Calculated properties

With rev-vdW-DF2, we obtain for GeSiC$_{2}$ (space group #160) (at 1.5 GPa) a DOS near E$_{F}$ (about ±0.2 eV) of 0.172 states/eV per atom.
With OFR2, we obtain for HfZrTaSe6 (space group P3m1) (+1% biaxial strain in the (0001) plane) a DOS near E$_{F}$ (about ±0.2 eV) of 0.327 states/eV per atom.
Calculations on Pt$_{3}$Ta (space group #221) (+2% biaxial strain in the (110) plane) with hybrid DFT (HSE06) yield a DOS near E$_{F}$ (about ±0.2 eV) of 0.882 states/eV per atom and an average Fermi velocity of 3.396 10⁵ m/s.
With TM, we obtain for ZnSiS (space group #156) a DOS near E$_{F}$ (about ±0.2 eV) of 0.306 states/eV per atom and an average Fermi velocity of 8.557 10⁵ m/s.
Calculations on AuCd-type PtMo (+1% uniaxial strain along [100], other dimensions held) with DFT (PBEsol) yield a DOS near E$_{F}$ (about ±0.2 eV) of 0.745 states/eV per atom, an average Fermi velocity of 3.732 10⁵ m/s, a strain energy of 2.704 meV per atom and a σ (uniaxial, tension positive) of 5.738 GPa.
With DFT (r2SCAN), we obtain for Ta$_{3}$B$_{4}$ (space group #71) (-0.75% uniaxial strain along [001]) a DOS near E$_{F}$ (about ±0.2 eV) of 0.251 states/eV per atom, a strain energy of 1.013 meV per atom and a σ (uniaxial, tension positive) of -4.043 GPa.
With MS-B86bl, we obtain for MoIrO$_{5}$ (space group #38) (at 8 GPa) a DOS near E$_{F}$ (about ±0.2 eV) of 0.236 states/eV per atom.
With vdW-DF2, we obtain for beta-AuTi$_{3}$ (space group #223) a DOS near E$_{F}$ (about ±0.2 eV) of 1.168 states/eV per atom.
Calculations on Fe6InGaB (space group P-6) (spins ferromagnetic) with DFT (PBEsol) yield a DOS near E$_{F}$ (about ±0.2 eV) of 0.753 states/eV per atom, a degree of spin polarisation around E$_{F}$ of -42.11 % and a largest local magnetic moment (spin contribution) of 2.367 μ_B.
With DFT (PBEsol), we obtain for Ru$_{3}$V$_{5}$ (space group #123) (+1.5% biaxial strain in the (001) plane) a DOS near E$_{F}$ (about ±0.2 eV) of 1.105 states/eV per atom, a strain energy of 7.654 meV per atom and a direction-averaged in-plane stress σ$_{ip}$ (positive for tension) of 6.380 GPa.
Calculations on InLa$_{3}$O (space group #221) (on the lattice of Gd3InO) with DFT (r2SCAN) yield a DOS near E$_{F}$ (about ±0.2 eV) of 0.530 states/eV per atom.
With DFT (LDA), we obtain for TlMg$_{5}$Ag$_{4}$ (space group #123) (+4.5% biaxial strain in the (001) plane) a DOS near E$_{F}$ (about ±0.2 eV) of 0.322 states/eV per atom.
Calculations on MnRh$_{5}$ (space group #164) with DFT (r2SCAN) yield a DOS near E$_{F}$ (about ±0.2 eV) of 1.122 states/eV per atom, a degree of spin polarisation around E$_{F}$ of 6.84 % and a largest local magnetic moment (spin contribution) of 3.381 μ_B.
Calculations on Zr4Cr2IrRh (space group P4/mmm) with DFT (PBEsol) yield a DOS near E$_{F}$ (about ±0.2 eV) of 0.769 states/eV per atom, a degree of spin polarisation around E$_{F}$ of -45.30 % and a largest local magnetic moment (spin contribution) of 1.067 μ_B.
With DFT (r2SCAN), we obtain for Sc5PTe4 (space group Immm) a DOS near E$_{F}$ (about ±0.2 eV) of 0.715 states/eV per atom.
With PBEsol+SOC, we obtain for Ir$_{2}$UGe$_{2}$ (space group #139) (+1% biaxial strain in the (001) plane) (remark: not the ground state; doubtful) a DOS near E$_{F}$ (about ±0.2 eV) of 1.383 states/eV per atom, a largest local magnetic moment (spin contribution) of 1.443 μ_B and a largest absolute orbital contribution to an atom's magnetic moment of 2.468 μ_B.